r2SCAN predicts that Ru₂CoAl₃ (P4/nmm) has a DOS within ~0.4 eV of EF of 0.605 states/eV per atom.
WC gives the neutral point defect V(Se) in Sc₃SeS₂ (Immm) (30-atom cell) a DOS within ~0.4 eV of EF of 0.590 states/eV per atom.